Computed values

## Pb2AuI7 (space group P-1)
r²SCAN results
a: 4.641 Å
b lattice parameter: 7.679 Å
length of lattice vector c: 12.46 Å

## Mg₂ZnBN₃ (space group P6₃/mmc, No. 194), V(B)×, vs. pure elements, 42 atoms/cell
MACE-MPA-0 (machine-learned potential) results
defect formation enthalpy ΔHf: 4.86 eV

## Mn2Ge, (10-10) film, about 14 Å thick, with Ti for the outermost Mn
PBEsol results
nearest-neighbor distance averaged over all atoms: 2.423 Å
distance between the outermost atomic planes: 13.30 Å
distance from a substituent to the closest unsubstituted atom of the slab: 2.488 Å

## Zr₂MoRh (space group Fm3̄m, No. 225), (110)-oriented surface, 9.2 Å thick film
rev-vdW-DF2 results
remark: doubtful: it includes the strain energy of another functional's geometry
surface energy per unit area: 2.29 J/m²

## double perovskite Ba₂CaTeO₆
HISS+SOC results
theoretical energy band gap: 6.37 eV

## ordered In₀.₂₅Al₀.₇₅P (space group Cm, No. 8), (010)-oriented surface, 7.9 Å thick film
mBEEF results
theoretical lowest direct band-gap energy E_dir: 2.406 eV

## Ti₃Se₄ (space group C2/m, No. 12)
PET-OMat-S (machine-learned potential) results
volume: 19.8 A^3/atom

## Zr₂PdAl₃ (space group P6₃/mmc, No. 194)
r²SCAN results
heat of formation: -0.75 eV per atom

## uranium nitride chloride (space group P4/nmm, No. 129)
MS1 results
remark: doubtful: it includes the strain energy of another functional's geometry
heat of formation: -1.46 eV per atom

## K5AuCl4 (space group C2/m), (010) surface, 4.4 Å film
PBEsol results
surface energy per unit area: 0.22 J/m²

## IrRh₃ (space group I4/mmm, No. 139), (100)-oriented surface, 7.6 Å thick film
r²SCAN results
nearest-neighbor distance averaged over all atoms: 2.618 Å
z_max − z_min of the slab's atomic positions: 5.620 Å
minimum nearest-neighbour distance: 2.603 Å

## BeZn₃S₄ (space group P4̄3m, No. 215)
AM05+U results
electron band mass: 0.47 m₀

## Ni₃Fe (space group Cm, No. 8), Cᵢ×, 32-atom supercell
LDA results
DOS near EF (about ±0.4 eV): 1.100 states/eV per atom
spin polarization P close to the Fermi level: -53.95 %
total spin moment per cell: 33.73 μ_B
maximum spin magnetic moment on a single atom: 2.683 μ_B

## ordered Mg₀.₃₇₅Cd₀.₆₂₅Te (space group Pm, No. 6), Bi(Te) (site 4 of 8), 1/16 substitution
LDA results
remark: doubtful
total spin moment per cell: 0.338 μ_B
maximum spin magnetic moment on a single atom: 0.120 μ_B

## L12 TiPd₃, Sc(Ti), x_Sc = 25%
PBEsol+DMFT results
largest screened d-shell local moment in the paramagnetic phase: 0.076 μ_B
max. d-shell μ_inst: 1.599 μ_B

## MgCuAs (space group P3m1, No. 156), (112̄0)-oriented surface, 6.2 Å thick film
r²SCAN results
nearest-neighbor distance averaged over all atoms: 2.436 Å
z_max − z_min of the slab's atomic positions: 4.736 Å
minimum nearest-neighbour distance: 2.328 Å